Calculated properties

crystal  symmetry  system  method  remark  result  expt.
monoclinic In₃Al₃PAs₅  Pm  Si-for-As substitution (SiAs) (site 3 of 5), 1 in 10  GAM  doubtful: the moment doesn't fit the electron count, so bands are partly filled on this k-mesh  net spin moment of the cell 0.554 μB; largest spin moment on one atom 0.077 μB  -
rhombohedral vanadium trioxide  R3̄  -  PBEsol  doubtful: the cells may be in different spin or electronic states, so their differences needn't come from the stated change  density of states within about 0.4 eV of the Fermi level 0.686 states/eV per atom; spin polarisation near the Fermi level 19.29 %  -
Hf3PtCu2Zn3  P-62m  (10-10) surface, 17.7 Å film  PBEsol  -  work function 3.9 eV  -
orthorhombic VCu₃O₆  Cmc2₁  -  HSEsol  -  largest spin moment on one atom 0.751 μB  -
tetragonal SrAgIn₂Sn  I4mm  -  PBEsol  -  volume 26 Å³/atom  -
rhombohedral Y₃MoO₆  R3̄  vanadium-for-Mo substitution (site 2 of 2), 1 in 4  r2SCAN  -  net spin moment of the cell 11 μB; largest spin moment on one atom 1.987 μB  -
trigonal MgMoF₆  P3̄1c  Fe-for-Mo substitution (FeMo), 1 in 6  PBEsol  -  density of states within about 0.4 eV of the Fermi level 0.449 states/eV per atom; spin polarisation near the Fermi level 90.49 %; net spin moment of the cell 14 μB; largest spin moment on one atom 4.074 μB  -
2H-molybdenum diselenide  -  -  B1WC  -  theoretical widest gap near the Fermi level 1.606 eV; theoretical gap between filled and empty levels 1.606 eV  band gap = 1.1 eV (layer-type)
triclinic arsenic(III) telluride  P1̄  P-for-As substitution (PAs), 1 in 14  HSE06+D3(BJ)  doubtful: it includes the strain energy of another functional's geometry  substitution energy 0.4 eV  -
triclinic BaCu₂Sb₂Se₆  P1̄  (010) facet, 20.4 Å film  PBEsol  -  surface energy 0.1 J/m2  -
orthorhombic YNiIn₂  Cmcm  (001) facet, 3.6 Å film  HSE06  -  density of states within about 0.2 eV of the Fermi level 0.831 states/eV per atom  -
TeSe₂  -  Po-for-Te substitution (PoTe) in a sheet, 1 in 12  WC  doubtful: the cells may differ in a second way, such as a distortion that only some of them made, so their differences needn't come from the stated change  ionization energy 5.5 eV  -